Simulation summary

Crystal & Symmetry & System & experiment & Method & Calculated smallest direct gap [eV] \\
\hline
indium gallium aluminum nitride (In4Ga3AlN8) & Pm & +2% equibiaxial strain in (001) & - & LDA & 0.515 \\
barium hafnium fluoride (Ba3HfF10) & Pmmm & with the lattice vectors of Pb3HfF10 & - & GLLB-SC & 8.695 \\
wurtzite ZnS & - & - & band gap 3.91 eV (2H, 2 K, gap at Gamma) & PBEsol & 1.938 \\
strontium scandium tin oxide (SrSc2SnO6) & R32 & - & - & HSE06 & 2.935 \\